{"formula": "MgC5P2H16O9Cl2", "sg": "P-1", "case": "neutral C vacancy (site 4 of 5), 70-atom cell, from the pure elements", "xc": "r2SCAN+rVV10", "E_form [eV]": -0.41}
{"formula": "Au4Ag", "sg": "I4/mmm", "case": "Mg substituting for Ag, 1 in 5", "xc": "GGA-PBEsol", "remark": "doubtful", "substitutional energy [eV]": -1.29}
{"formula": "Sn2SSe", "sg": "R3m", "case": "neutral Sn vacancy (next to 3 S), 28-atom cell", "xc": "rVV10", "average displacement of first-nearest-neighbor atoms away from the defect site [angstrom]": 0.229, "greatest distance moved by any host atom [angstrom]": 0.234}
{"formula": "Au₅Zn₄Ge", "sg": "P4/mmm", "xc": "optPBE-vdW", "remark": "doubtful: it includes the strain energy of another functional's geometry", "ΔEf [eV per atom]": -0.09}
{"formula": "ScTi₂Al₄", "sg": "I4/mmm", "xc": "r2SCAN+D3(BJ)-ATM", "density of states within about 0.4 eV of the Fermi energy [states/eV per atom]": 0.818}
{"formula": "MnTe2", "sg": "Cmcm", "case": "neutral Te-on-Mn antisite, 24-atom cell", "xc": "rVV10", "average displacement of first-nearest-neighbor atoms away from the defect site [angstrom]": 0.273, "greatest distance moved by any host atom [angstrom]": 0.276}
{"formula": "V₅Pd", "sg": "C2/m", "xc": "vdW-DF2", "density of states within about 0.4 eV of the Fermi energy [states/eV per atom]": 1.089}
{"formula": "La₂Ir₄ZnGe₃", "sg": "P4̄m2", "case": "neutral La vacancy defect, 30-atom host supercell, chemical potentials taken from the elemental phases", "xc": "r²SCAN", "E_form [eV]": 4.59}
{"formula": "Heusler Co2MnGa", "sg": "Fm-3m", "case": "Al substituting for Mn, 1 in 8", "xc": "GGA-PBEsol", "density of states within about 0.4 eV of the Fermi energy [states/eV per atom]": 0.691, "spin polarization near the Fermi level [%]": 56.98, "net spin magnetization integrated over the cell [Bohr magnetons]": 28.63, "largest atomic spin magnetic moment [Bohr magnetons]": 2.689}
{"formula": "FeIr3", "sg": "P4/mmm", "case": "Mg substituting for Ir (site 1 of 2), 1 in 24", "xc": "HSE", "density of states within about 0.4 eV of the Fermi energy [states/eV per atom]": 0.670, "net spin magnetization integrated over the cell [Bohr magnetons]": 0.000, "largest atomic spin magnetic moment [Bohr magnetons]": 3.646}
{"formula": "CoPt₂Ni(110) slab", "sg": "P4/mmm", "case": "7.5 Å thick", "xc": "SevenNet-l3i5 (machine-learned potential)", "surface energy [J/m2]": 2.13}
{"formula": "Pt₅TlP", "sg": "P4/mmm", "case": "neutral N in an interstitial position, 28-atom host supercell, chemical potentials taken from the elemental phases", "xc": "PET-OMat-S (machine-learned potential)", "E_form [eV]": 2.43}
{"formula": "Ru₃Co₅", "sg": "Cmm2", "case": "neutral Co vacancy defect (next to 8 Co and 4 Ru), cell size N_atoms = 32", "xc": "r²SCAN", "density of states within about 0.4 eV of the Fermi energy [states/eV per atom]": 1.109, "spin polarization near the Fermi level [%]": -15.47, "net spin magnetization integrated over the cell [Bohr magnetons]": 36.23, "largest atomic spin magnetic moment [Bohr magnetons]": 1.968}
{"formula": "SrSbO₂Cl(010) slab", "sg": "P2₁/m", "case": "12.5 Å thick", "xc": "r2SCAN+rVV10", "E_vac − E_CBM [eV]": 1.88}
{"formula": "Cd₄HgS₃Te₂", "sg": "Cm", "case": "neutral Hg antisite on the Te site (next to 2 Cd and 2 Hg), 30-atom host supercell, chemical potentials taken from the elemental phases", "xc": "rev-vdW-DF2", "remark": "doubtful: it includes the strain energy of another functional's geometry", "E_form [eV]": 1.34}
{"formula": "La₅Co₂Ge", "sg": "Fmmm", "case": "neutral Ge antisite on the Co site, 32-atom host supercell, chemical potentials taken from the elemental phases", "xc": "DFT-LDA", "remark": "doubtful: it includes the strain energy of another functional's geometry", "E_form [eV]": -2.00}